GGA-PBEsol predicts that Ta4FeS8 (F-43m) has an atomic volume of 18.5 A^3/atom.
DFT-LDA gives O3 Pb1 Sn1 (Amm2, orthorhombic) (in the SnGeO3 lattice) a mean distance to the closest neighbouring atom of 2.070 Å and a mean first-shell distance at the Pb site of 2.395 Å.
GGA-PBEsol gives C3 N1 Nb4 (Pm-3m, cubic) (in the Zr4C3N lattice) a bulk modulus K of 168 GPa.
PET-MAD-S 1.6 (machine-learned potential) gives ordered Cd0.5Zn0.5S (P3m1, trigonal) a frequency of the lowest Γ-point optical mode (negative values denote imaginary frequencies) of 52.04 cm⁻¹.
PBE+U predicts that Mn3 O8 Sb1 Zn2 (P63mc, hexagonal) has a calculated E_g sampled on the k-grid (possibly larger than the full-zone gap, set to 0 when less than 0.1 eV) of 0.00 eV.
GGA-PBE gives Hf1 O6 Sr2 Zr1 (Fm-3m, cubic) an atomic volume of 14.4 A^3/atom.
GGA-PBEsol gives TaO2F (P4/mmm) an atomic volume of 15.1 A^3/atom.
PBE+D3(BJ) gives Bi2 Se1 Te2 (R3m, rhombohedral) (-1.6% uniaxial strain parallel to [1-100]) an average electron effective mass of 0.10 m_e.
GGA-PBE predicts that C1 K1 P1 Ti2 (P4mm, tetragonal) (remark: doubtful: it includes the strain energy of another functional's geometry) has a formation energy from the elements of -0.45 eV per atom.
r²SCAN predicts that hexagonal diamond Si (P63/mmc) has a frequency of the lowest Γ-point optical mode (negative values denote imaginary frequencies) of 109.4 cm⁻¹.
GGA-PBEsol gives Ta2CS (R-3m) (-2.4% biaxial strain in the (10-10) plane) a lattice strain Δd/d_0 of the (10-10) planes of 2.012 %.
BLYP gives Ag1 Br2 Na1 (P4/mmm, tetragonal) (in the NaAgCl2 lattice) a calculated smallest valence-to-conduction band gap at the same k-point of 2.791 eV.
r²SCAN gives VW2CN2 (P3m1) (at 2 GPa) an a of 3.048 Å, a c-axis length of 17.38 Å, a ρ of 10.90 g/cm3, a mean distance to the closest neighbouring atom of 1.925 Å and a V-site bond length averaged over the 4 nearest neighbours of 1.891 Å.
SevenNet-0+D3(BJ) (machine-learned potential) gives ordered In0.5Al0.5Sb (R3m, rhombohedral) a frequency of the lowest Γ-point optical mode (negative values denote imaginary frequencies) of 45.06 cm⁻¹.
rVV10 gives Bi1 H6 Nb1 Zr2 (Amm2, orthorhombic) (at 1.5 gigapascals) an atomic volume of 12.1 A^3/atom.
r²SCAN predicts that Al1 In2 N3 (P3m1, trigonal) has a calculated smallest valence-to-conduction band gap at the same k-point of 0.450 eV.